At the r²SCAN level, a neutral vacant silver site (Va_Ag) in TaCo4Ag in F-43m, cubic (24-atom supercell) shows a density of electronic states g(E) within roughly 0.4 eV on either side of the Fermi level of 0.954 states/eV per atom, a spin polarization around the Fermi energy of -52.28 %, a total spin magnetic moment of the cell of 22.86 μ_B and a maximum atom-resolved spin moment of 1.750 μ_B. At the HISS level, the (11-20) surface of CaZnPH in P63mc (4.0 Å film) shows a conduction band minimum below the vacuum level of 2.08 eV. According to HSE, Ga2TaNbO8 in P2, monoclinic has a ρ of 7.069 g/cc, an average nearest-neighbor distance ⟨d_NN⟩ of 1.921 Å, an average bond length from Ta to its 6 closest atoms of 1.994 Å and an average bond length from Nb to its 6 closest atoms of 1.994 Å. At the SevenNet-0 (machine-learned potential) level, Ga4B2N4AsP in Cm, monoclinic shows a Hill shear modulus of 29.85 GPa, a Hill Young's modulus E_H of 81.83 GPa, a highest Γ-point phonon frequency of the simulation cell of 839.6 cm-1, a ΔE_mix vs. Imm2 Ga2BN2P and Imm2 Ga2BN2As of 7.387 meV/atom, a Poisson's ratio (Hill) of 0.371 and a theoretical Vickers hardness (H_v, empirical model) of 4.508 GPa.